Crystal & System & Method & Remark & ΔE vs. AbBcA BaAcB stacking [meV per unit cell] & Interlayer distance between facing atomic planes [Å] & Potential step (top vacuum minus bottom vacuum) [mV] \\
\hline
a bilayer of α-In2Se3-type Al2Se3 (fourfold side down) with its upper layer shifted 5/6 of the cell's long diagonal from AbBcA AcCbA stacking & sites lettered from the bottom, anions in capitals, AbBcA BaAcB is at 1/3 & r2SCAN+rVV10 & not checked against measurements; rough, as the gap is nearly or fully closed & 40.62 & 3.663 & -3808.8 \\